At the PBE level, In2Ga3P4As (Imm2, orthorhombic) (under biaxial strain of +1.6% in the (010) plane, other dimensions fixed) shows a ⟨dNN⟩ of 2.487 Å, a smallest first-neighbour distance of indium of 2.569 Å and a longest In–X distance (X = first-shell neighbor) of 2.586 Å.

At the PBEsol level, MoFeGa (I4mm, tetragonal) (uniaxial strain ε = +1.2% along [001]) (remark: doubtful) shows an average Poisson strain of -0.502 %.

At the r2SCAN+rVV10 level, Ge2SSe (Amm2, orthorhombic) shows a harmonic mean of the directional hole effective masses of 0.118 m_0.

According to PBE, sodium nitrite (Imm2, orthorhombic) (uniaxial strain ε = +1.6% along [010]) has an energy relative to the unstrained structure of 0.567 meV atom⁻¹ and a σ_uniaxial (tensile > 0) of 0.806 GPa.